BeAlGaTe3Se [P1] by PBEsol+D3 (remark: doubtful: it includes the strain energy of another functional's geometry) → mixing energy relative to BeAl2Te3Se and BeGa2Te3Se in the P1 structure 1.974 meV per atom